Computed values

Compound; Symmetry; Theory; Result
Ba2FeHfO6; Fm-3m; DFT-HSE06; maximum absolute local magnetic moment on Fe (atomic-sphere integration) 3.68 μ_B
ordered YGa0.2Al0.8; P4/mmm; DFT-r2SCAN; "absorption cross section per unit volume of a small sphere in water from 400 to 700 nm 12 μm²/μm³; absorption cross section per unit volume of a small sphere in water from 700 to 1350 nm 2.7 μm²/μm³"
Y6Ir5Au; Cmmm; DFT-r2SCAN; "minimum Y–Ir interatomic distance 2.95 Å; minimum Y–Au interatomic distance 3.01 Å"
SrGeO3 (strontium metagermanate); C2/c; DFT-r2SCAN; "elastic tensor component C44 46.5 GPa; elastic tensor component C55 34.0 GPa; elastic tensor component C66 43.8 GPa; elastic tensor component C15 8.4 GPa; elastic tensor component C25 -5.9 GPa; elastic tensor component C35 30.1 GPa"
Rb2LiVI6; C2/m; r²SCAN+U+rVV10; conduction-band effective mass 4.60 m0
MgIrAs; P-62m; DFT-r2SCAN; "ε_1 at 633 nm 4.8; imaginary part of the dielectric constant at a wavelength of 633 nm 14"
SrPt2Ga2; I4/mmm; DFT-r2SCAN; "bare Drude plasma energy 6.09 eV; smallest eigenvalue of the unscreened plasma frequency tensor 4.70 eV; ħω of the lowest plasmon 12.93 eV; Q_LSP (−ε′/ε″) at 633 nm 0.95; solar absorptance of an opaque sample 32 %; luminous transmittance of a 10 nm thick film 38 %"
Rb2CuF6; I4/mmm; DFT-r2SCAN; calculated minimum direct band gap 0.41 eV
AuTiF6; C2/m; r²SCAN+U+rVV10; "in-plane effective electron mass m*_e,∥ 12 m0; n-type DOS effective mass 22 m0; N_C (300 K) 2.6e+21 cm⁻³; separation between the lowest conduction band and the next one of the same spin 1.61 eV; effective hole mass 25 m0; in-plane hole effective mass 18 m0"
Ba3(PO4)2 (tribasic barium phosphate); P21/c; DFT-r2SCAN; r2SCAN band gap without spin-orbit coupling 4.79 eV
Fr2CrF5; P4/mmm; r²SCAN+U; E_form -3.07 eV atom⁻¹
C6H3ClF3NO; P21/c; r²SCAN+rVV10; "avg. Bader vol. (C) 8.0 Å^3; avg. Bader vol. (H) 4.7 Å^3; avg. Bader vol. (O) 17.6 Å^3; avg. Bader vol. (N) 13.4 Å^3; avg. Bader vol. (Cl) 29.8 Å^3; avg. Bader vol. (F) 15.2 Å^3"
Cr2TcAsO6; P1; r²SCAN+U; average spin moment per Tc atom including induced moments 3 μ_B
Bi3O3S; R-3; DFT-r2SCAN; "imaginary part of the dielectric constant due to interband transitions at 0.5 eV 12; imaginary part of the dielectric constant due to interband transitions at 0.75 eV 9.9; imaginary part of the dielectric constant due to interband transitions at 1 eV 13; imaginary part of the dielectric constant due to interband transitions at 1.25 eV 13; imaginary part of the dielectric constant due to interband transitions at 1.5 eV 6.4; imaginary part of the dielectric constant due to interband transitions at 2 eV 2.8"
MoP4O12; C2/c; r²SCAN+U; "V_zz(Mo) -13.4 ×10²¹ V/m²; EFG asymmetry (Mo) 0.86; absolute value of the nuclear quadrupole coupling constant of molybdenum 7.12 MHz; highest-frequency Mo NQR line 1.93 MHz"
LiSrMoF6; P312; r²SCAN+U; "elastic tensor component C11 81.5 GPa; elastic tensor component C12 44.6 GPa; elastic tensor component C13 47.9 GPa; elastic tensor component C33 76.3 GPa; elastic tensor component C44 35.8 GPa; elastic tensor component C15 11.4 GPa"